DFT results

| Compound | Case | Method | Remark | Initial-state contribution to the O 1s core-level shift relative to the same site in the perfect crystal [eV] |
|---|---|---|---|---|
| m-HfO2 | cadmium replacing hafnium (Cd_Hf), charge 0, atom: O with 1 O at 1.49 Å and 3 Hf at 2.21 to 2.27 Å, 4.5 Å from the defect | r²SCAN ΔSCF | such values missed their lab check | 3.03 |